Computed values

| compound | space group | case | method | remark | highest Γ-point phonon frequency [cm⁻¹] |
|---|---|---|---|---|---|
| body-centered tetragonal NbO$_{2}$ | I4$_{1}$/a | +2.4% shear strain between [001] and [110] | GGA-PBEsol | without LO-TO splitting | 747 |
| Ir4Zn5 | I4/mmm | - | PET-OMat-S (machine-learned potential) | without LO-TO splitting | 232 |